Simulation summary

TASK run on near-interfacial O_i defect in an a-Al2O3/a-SiO2 stack, 2.0 Å from interface 1 in a-Al2O3, coordinated by 1 Al and 1 O in the +1 charge state and by 3 Al in the -2 charge state (remark: one site in one model; the glass itself may hold the carrier; includes a wider rearrangement of the stack; not converged with the cell's size; its depth differs with its charge; the same calculation in HSE06 missed its lab check) finished: thermodynamic transition level ε(0/-2) relative to the valence band maximum of amorphous Al2O3 = 0.58 eV